Within PBEsol on HSE06 geometries, the complex formed by an interstitial H atom and a Ta substitutional on Hf (H_i–Ta_Hf) in monoclinic HfO2 in No. 14 (charge +1, spin 1/2, about C1 symmetry, nucleus: Hf with 7 O at 2.04 to 2.24 Å, 3.37 Å from the atom with the most spin) (remark: hardly checked against measurements for such a metal; this charge is never the stable one; the isotropic part lacks core polarization) is found to have an A_iso(¹⁷⁷Hf) of 27.4 MHz and a dipolar ¹⁷⁷Hf hyperfine coupling constant T (A∥ = a_iso + 2T) of -0.53 MHz.

Sr on Hf's site in HfZrO4 in Pc (polar orthorhombic phase, Hf and Zr in alternate (001) planes, charge -1, spin 1/2, about C1 symmetry, nucleus: Hf with 7 O at 2.04 to 2.25 Å, 3.15 Å from the atom with the most spin) was studied in HSE06 (remark: this charge is never the stable one; the isotropic part lacks core polarization), where its A_iso(¹⁷⁷Hf) equals -6.11 MHz and its dipolar ¹⁷⁷Hf hyperfine coupling constant T (A∥ = a_iso + 2T) equals -0.26 MHz.

Within r²SCAN on HSE06 geometries, Si on Hf's site next to a vacancy of Hf in HfSiO4 in I41/amd (charge 0, spin 1, about C1 symmetry, nucleus: Hf with 8 O at 1.98 to 2.38 Å, 3.98 Å from the atom with the most spin) (remark: the isotropic part lacks core polarization) is found to have an A_iso(¹⁷⁷Hf) of -6.25 MHz and a dipolar ¹⁷⁷Hf hyperfine coupling constant T (A∥ = a_iso + 2T) of -0.26 MHz.